Simulation summary

compound & symmetry & case & method & remark & lowest ω_opt(Γ) (< 0 if imaginary) [cm^-1] \\
\hline
CuV3 & Cmmm & at 20 GPa & DFT (LDA) & - & 108.5 \\
In2Al3As5 & I-4m2 & - & PET-MAD-S 1.6 (machine-learned potential) & - & 49.67 \\
C3IN & P21/m & - & BEEF-vdW & - & 23.31 \\
GaIrMg & I4mm & - & DFT-r2SCAN & doubtful: differences from other cells or methods may come from unequal k-meshes, smearings or other settings & 169.1 \\